DFT results

compound & symmetry & method & result \\
\hline
CuSnSbS$_4$ & Imma, orthorhombic & r2SCAN & electric field gradient V$_{zz}$ at Cu 1.31 ×10²¹ V/m²; EFG asymmetry (Cu) 0.80; unsigned quadrupole coupling constant (QCC) of Cu 6.98 MHz; position of the highest-frequency peak in the copper NQR spectrum 3.85 MHz; electric field gradient V$_{zz}$ at Sn -3.96 ×10²¹ V/m²; EFG asymmetry (Sn) 0.34 \\
NaGdHgF6 & P3 & r2SCAN + spin-orbit coupling & spin magnetization μ₀M 0.72 T \\
EuRh$_2$GeSi & I4mm, tetragonal & r2SCAN & magnetic moment per atom 1.39 μB/atom \\
La2SnBi6 & C2/m & r2SCAN+rVV10 & mean Bader charge on lanthanum atoms 1.37 e; mean Bader charge on tin atoms -0.39 e; mean Bader charge on bismuth atoms -0.39 e \\